Simulation summary

formula & space group & functional & a [Å] & c [Å] & crystallographic density D_x [g/cm^3] & average nearest-neighbor distance ⟨d_NN⟩ [Å] & expt. \\
\hline
Li₈ZrO₆ & No. 148 & GGA-PBEsol & 5.458 & 15.42 & 3.040 & 1.929 & density 2.99 g/cm³ \\